First-principles data

| Formula | Symmetry | Case | Functional | Remark | Result |
|---|---|---|---|---|---|
| Mg2Sc3Cu | P4/mmm | - | SevenNet-l3i5 (machine-learned potential) | - | formation energy -0.1 eV per atom |
| ScRu3Sn2 | P-3m1 | neutral Ru vacancy (next to 6 Ru, 1 Sc and 7 Sn), 36-atom cell | HSEsol | doubtful | density of states within about 0.4 eV of the Fermi level 0.227 states/eV per atom |
| MgVO₃ | No. 63 | - | PBEsol+U | - | largest spin moment on one atom 1.046 μB |
| Rh₂Cu₂Zn₃ | No. 166 | (0001) facet, thickness t = 12.0 Å | DFT-r2SCAN | - | density of states within about 0.2 eV of the Fermi level 0.485 states/eV per atom |
| Ba₂Sr₄N₃H₃ | No. 12 | - | DFT-PBEsol | - | static dielectric constant 18 |
| La3Au8In3 | C2/m | neutral In-on-La antisite (18-fold site), 28-atom cell, from the pure elements | PET-OMat-S (machine-learned potential) | - | formation energy 2.2 eV |
| Ti₂IrAl₃ | No. 194 | neutral iridium on the titanium site (Ir(Ti)), cell size N_atoms = 36 | DFT-r2SCAN | - | mean outward shift of the defect site's first shell of neighbours -0.021 Å; largest shift of a host atom 0.106 Å |
| Zr₄Ag₃Pd₅Sn₄ | No. 215 | - | SCAN | doubtful: it includes the strain energy of another functional's geometry | energy of mixing from ZrPd2Sn and ZrAg2Sn in the Fm-3m structure -35.74 meV/atom |
| CoV | - | (110) film, about 10 Å thick, with Cu for the outermost Co | DFT-PBEsol | - | density of states within about 0.2 eV of the Fermi level 1.554 states/eV per atom; spin polarisation near the Fermi level 4.06 %; largest spin moment on one atom 0.841 μB |
| Cs₃NaLa₂Ru₂O₁₂ | No. 115 | - | N12 | - | density of states within about 0.4 eV of the Fermi level 0.549 states/eV per atom; energy of mixing from Cs2LaRuO6 and Na2LaRuO6 in the Fm-3m structure 1.136 meV/atom |
| SrCaPdGa | No. 5 | substitutional germanium impurity at the gallium site (Ge(Ga)), 1 out of 7 | r2SCAN+SOC | - | density of states within about 0.4 eV of the Fermi level 0.583 states/eV per atom |
| CuHf₂Bi₃ | No. 115 | substitutional mercury impurity at the copper site (Hg(Cu)), 1 out of 4 | MGGAC | - | density of states within about 0.4 eV of the Fermi level 0.518 states/eV per atom |